compound; space group; system; method; remark; surface energy [J/m²]
LaAgGa2Al; I-4m2; (100) surface, 4.3 Å film; GGA-PBEsol; -; 1.3
ScNiCu; I4mm; (110) surface, thickness t = 11.3 Å; HSE; doubtful: it includes the strain energy of another functional's geometry; 1.3
Ir5Pt; Cmmm; (100) surface, thickness t = 7.7 Å; rev-vdW-DF2; doubtful: it includes the strain energy of another functional's geometry; 3.2
MgPtPd4; Cmmm; (010) surface, thickness t = 17.4 Å; MACE-MPA-0 (machine-learned potential); -; 1.6